{"compound": "O interstitial near the amorphous HfO₂/amorphous InGa₃Zn₂O₈ interface", "system": "0.7 Å into the amorphous HfO2 from interface 1, bonded to 2 O at charge +2, bonded to 2 Hf + 2 Zn at charge -2", "method": "HISS", "remark": "one site in one model; includes a wider rearrangement of the stack; not converged with the cell's size; the same calculation in HSE06 missed its lab check", "(+1/0) charge transition level above the a-InGa₃Zn₂O₈ VBM [eV]": 1.72, "(0/-2) charge transition level above the a-InGa₃Zn₂O₈ VBM [eV]": 2.48}
{"compound": "Cu interstitial near the amorphous Al₂O₃/amorphous InGa₃Zn₂O₈ interface", "system": "1.0 Å into the amorphous InGa3Zn2O8 from interface 2, bonded to 4 O at charge +3, bonded to 2 O at charge +1", "method": "DFT (r2SCAN)", "remark": "one site in one model; the glass itself may hold the carrier; includes a wider rearrangement of the stack; the defect moves or rebonds away from this site; not converged with the cell's size", "(+3/+2) charge transition level above the a-InGa₃Zn₂O₈ VBM [eV]": 0.16}